MnVO4 (Pmn21, No. 31), (1 0 0) surface, film 7.2 angstroms in thickness by GGA-PBE → surface energy 0.73 J/m²
IrNiSi2 (Pmn21, No. 31), H_i^{0} defect, relative to the pure elements, supercell of 32 atoms by PET-OMat-S (machine-learned potential) → formation energy 0.62 eV
Ga2SeS (R3m) by PBE+D3(BJ) → formation energy -0.64 eV per atom
ordered NiGe0.5Si0.5 (Pmc21, No. 26), (0 1 0) surface, film 5.7 angstroms in thickness by GGA-PBE → surface energy 1.86 J/m²